First-principles data

HSEsol predicts that Rb₃Nb₂S₁₁ (#14) has a calculated band gap of 2.4 eV.
r2SCAN+rVV10 predicts that Mg₅CrAs₄ (#156) has a formation energy of -0.6 eV per atom.
DFT-r2SCAN gives cubic perovskite BaVO₃ a shear modulus of 109 GPa and a Young's modulus of 274 GPa.
DFT-HSE06 predicts that KBaHgSb (P4/nmm) has a calculated band gap of 1.2 eV.
DFT-r2SCAN predicts that NdHfAl₂ (#164) has a volume of 22 Å³ per atom.
DFT-r2SCAN gives CuFe₅N₄ (#115) a formation energy of -0.1 eV per atom.
DFT-PBEsol predicts that Ti3W4B8 (P42mc) has a volume of 10 Å³ per atom.
DFT-r2SCAN gives the (3 1 0) face of Cr₅B₃ (#140) (NSP calculation) a surface energy of 3.9 J/m².
r2SCAN+rVV10 predicts that Li3CaCuTe3 (R3m) has a formation energy of -1.1 eV per atom.
DFT-HSE06 gives zinc-blende cadmium(II) telluride a calculated band gap of 1.6 eV. Experimentally, it has a band gap of 1.44 eV (β, 300 K).
r2SCAN+rVV10 gives the (1 0 2) face of AgCu₂AsS₄ (#82) (remark: may be polar) a surface energy of 0.5 J/m².
DFT-r2SCAN gives Ce3EuErN5 (P-3m1) a density of 8.49 g/cm³, an energy above competing phases of 18 meV/atom and a states at Fermi level of 0.62 per eV per atom.